Calculated properties

1. Si–N acid hydrolysis with H₃O⁺(aq) at Si(NH₂)₂-NH in cyclo-Si(NH₂)₂NH(SiH₂NH)₂ (Si3N4 cluster model), 3 further explicit waters, etchant at 1 mol/L, associative path: r2SCAN-D4/SMD//B3LYP-D4 (remark: this method missed its lab check) ΔG of the reactant complex vs. separated reactants (25 °C) -22.8 kJ mol⁻¹, relative Gibbs energy of TS1 (Si-O formation, 25 °C, separated reactants taken as zero) 6.7 kJ mol⁻¹, relative free energy ΔG of the adduct IM1 at 25 °C (separated reactants taken as zero) -9.1 kJ mol⁻¹, free energy at 25 °C of the second activated complex (2 hydrogen transfers) relative to the sum of the individual reactant free energies 1.3 kJ mol⁻¹, relative free energy at 25 °C of the adduct formed as the second intermediate, with the sum of the isolated reactants set to zero -17.1 kJ mol⁻¹, ΔG(separated reactants → TS3) at 25 °C with 2 H transfers in TS3 0.0 kJ mol⁻¹
2. the aqueous cleavage of the Hf-O bond of Hf(OH)3-OZr(OH)3 (a cluster model of doped or mixed HfO2) by HCl, 3 further explicit waters, etchant at 1 mol/L, its parts already together, a path on which the metal first binds the new group: ωB97M-V/C-PCM//B3LYP-D4 (remark: this method missed its lab check; includes the metal's uptake of water; the metal may hold too few waters; forms with a further bridge, which can be much lower, were left out) ΔG of the reactant complex vs. separated reactants (25 °C) -143.1 kJ mol⁻¹, relative Gibbs energy of TS1 (Hf-Cl formation, 25 °C, separated reactants taken as zero) -130.2 kJ mol⁻¹, ΔG of the intermediate vs. separated reactants (bond intact, new ligand other than H2O on the metal, 25 °C) -190.1 kJ mol⁻¹, ΔG‡(TS2) with respect to the separated reactants for Hf–O bond scission at 25 °C -83.6 kJ mol⁻¹, Gibbs free energy of the product complex relative to the separated reactants at 25 °C -149.5 kJ mol⁻¹
3. Si-Ge bond oxidation by H₂O₂ + HF in water (SiGe, cluster model SiH₂(GeH₃)-GeH₃), 3 further explicit waters, etchant at 1 mol/L, its parts already together, one-step oxidation: LC-ωPBE-D3(BJ)/SMD//B3LYP-D4 (remark: this method missed its lab check) ΔG of the reactant complex vs. separated reactants (25 °C) 23.0 kJ mol⁻¹, Gibbs energy of the transition state relative to the separated reactants (Si-O forms, Ge-O forms, Si-Ge breaks, O-O breaks and 4 H transfers, 25 °C) 153.3 kJ/mol, Gibbs free energy of the product complex relative to the separated reactants at 25 °C -401.5 kJ mol⁻¹
4. reaction of HF₂⁻ with the cyclic SiF₂O(SiH₂O) cluster in water (strained SiO₂ model, breaking the Si–O bond of SiF₂-O), 3 further explicit waters, etchant at 1 mol/L, associative path: DLPNO-CCSD(T)/CBS//B3LYP-D4 plus ωB97M-V/SMD solvation (remark: this method missed its lab check) ΔG of the reactant complex vs. separated reactants (25 °C) 26.8 kJ mol⁻¹, relative free energy ΔG of the adduct IM1 at 25 °C (separated reactants taken as zero) -26.3 kJ mol⁻¹, free energy at 25 °C of the second activated complex (2 hydrogen transfers) relative to the sum of the individual reactant free energies -22.0 kJ mol⁻¹, relative free energy at 25 °C of the adduct formed as the second intermediate, with the sum of the isolated reactants set to zero -47.0 kJ mol⁻¹, Gibbs energy of the third transition state relative to the separated reactants (Si-F forms, Si-O breaks and 4 H transfers, 25 °C) -2.8 kJ/mol, Gibbs free energy of the product complex relative to the separated reactants at 25 °C -147.5 kJ mol⁻¹
5. aqueous cleavage of the Si-O bond of Si(OH)3-OH by HF with H3PO4, 3 further explicit waters, etchant at 1 mol/L, its parts already together, associative path: LC-ωPBE-D3(BJ)/SMD//B3LYP-D4 (remark: this method missed its lab check) ΔG of the reactant complex vs. separated reactants (25 °C) 22.1 kJ mol⁻¹, first transition-state free energy with respect to infinitely separated reactants (silicon–fluorine bond formation and hydrogen transfer, 25 °C) 59.7 kJ mol⁻¹, relative free energy ΔG of the adduct IM1 at 25 °C (separated reactants taken as zero) 32.8 kJ mol⁻¹, relative free energy at 25 °C of the adduct formed as the second intermediate, with the sum of the isolated reactants set to zero 22.9 kJ mol⁻¹, free energy of the third transition state (Si-O bond breaking) with respect to the isolated reactants at 25 °C 32.8 kJ mol⁻¹, Gibbs free energy of the product complex relative to the separated reactants at 25 °C 4.0 kJ mol⁻¹
6. the aqueous cleavage of the Al-O bond of Al(OH)2(H2O)-OAl(OH)2(H2O) (a cluster model of Al2O3) by H2O2 (keeping its O-O bond), 3 further explicit waters, etchant at 1 mol/L, a path on which the metal first binds the new group: ωB97M-V/C-PCM//B3LYP-D4 (remark: this method missed its lab check; includes the metal's uptake of water; the metal may hold too few waters; forms with a further bridge, which can be much lower, were left out) ΔG of the reactant complex vs. separated reactants (25 °C) -8.0 kJ mol⁻¹, relative Gibbs energy of TS1 (Al-O formation, 25 °C, separated reactants taken as zero) -12.5 kJ mol⁻¹, ΔG(INT1) at 25 °C relative to separated reactants (scissile bond intact, incoming non-water ligand coordinated to the metal) -25.9 kJ mol⁻¹, G(TS2) − G(separated reactants) for H transfer at 25 °C 8.1 kJ mol⁻¹, Gibbs free energy of the second intermediate (bond intact, new non-water ligand on the metal) relative to the separated reactants at 25 °C -3.3 kJ mol⁻¹, free energy of the third transition state (Al-O bond breaking) with respect to the isolated reactants at 25 °C 43.4 kJ mol⁻¹
7. rupture of the Si–N linkage upon H₂F₃⁻ attack on Si(OH)₃–NHSiH₃ (a molecular model of silicon nitride) in aqueous media, 3 further explicit waters, etchant at 1 mol/L, associative path: r2SCAN-D4/SMD//B3LYP-D4 (remark: this method missed its lab check) ΔG of the reactant complex vs. separated reactants (25 °C) -2.5 kJ mol⁻¹, relative Gibbs energy of TS1 (Si-F formation, 25 °C, separated reactants taken as zero) 41.3 kJ mol⁻¹, ΔG(INT) vs. separated reactants (adduct, 25 °C) -14.7 kJ mol⁻¹, ΔG‡(TS2) with respect to the separated reactants for Si–N bond scission at 25 °C -12.9 kJ mol⁻¹, Gibbs free energy of the product complex relative to the separated reactants at 25 °C -57.8 kJ mol⁻¹
8. aqueous cleavage of the Si-O bond of Si(OSiH3)2(SiH3)-OSiH3 (a cluster model of silicon's native oxide) by acid hydrolysis with H3O⁺, 3 further explicit waters, etchant at 1 mol/L, associative path: PBE0-D3(BJ)/SMD//B3LYP-D4 (remark: this method missed its lab check; probably too high, as the hydronium must stay beside the bond) ΔG of the reactant complex vs. separated reactants (25 °C) 42.4 kJ mol⁻¹, ΔG(INT) vs. separated reactants (adduct, 25 °C) 96.5 kJ mol⁻¹, ΔG‡ of the second TS (Si–O scission with H transfer, 25 °C) measured from the separated reactants 98.4 kJ mol⁻¹, Gibbs free energy of the product complex relative to the separated reactants at 25 °C 49.0 kJ mol⁻¹